Calculated properties

formula & system & theory & remark & result \\
\hline
a-In–Ga–Zn–O with cation ratio In:Ga:Zn = 3:2:1 & O atom (bonded to 1 In and 2 Ga; 3.17 Å from the defect) at interstitial H (charge -1; as H on metal; nearest metals Zn at 1.8 Å, In at 1.8 Å, In at 2.7 Å, Zn at 3.3 Å and Zn at 3.3 Å) & r2SCAN & such values missed their lab check; a learned potential made the glass; usually not the lowest form at this charge & oxygen-17 quadrupolar coupling C_Q 5.52 MHz; EFG asymmetry parameter η 0.50 \\
substitutional Si replacing one Ti atom at a depth of 2.2 Å beneath the TiN(100) surface & - & rev-vdW-DF2 & this method missed its lab check on pure metals; run without spin, though it may be magnetic; reference state: run without spin, though it may be magnetic & E_seg (vs. equivalent site 4.2 Å deep, negative when this site is preferred) 0.15 eV \\
the reaction SiFI3* → SiI3* + F* on Si-terminated hexagonal MoSi2(10-11) & - & rev-vdW-DF2 & not checked against measurements; the surface itself rearranges; an adsorbate has partly split & ΔE_rxn (species adsorbed separately) -0.98 eV \\
monoclinic hafnium(IV) oxide & yttrium incorporated on the hafnium sublattice neighboring nitrogen incorporated on the oxygen sublattice, charge +3, spin 1/2, on the O site with 3 Hf at a mean 2.08 Å, about C1 symmetry, nucleus: Y with 6 O at 2.11 to 2.30 Å and 1 N at 2.95 Å, part of the defect, 2.95 Å from the atom with the most spin & HSE06 & the isotropic part lacks core polarization & ⁸⁹Y principal hyperfine coupling constant (smallest in magnitude) 0.57 MHz; ⁸⁹Y hyperfine A-tensor eigenvalue of second-largest magnitude 0.91 MHz; largest-magnitude principal value of the ⁸⁹Y hyperfine tensor 0.99 MHz \\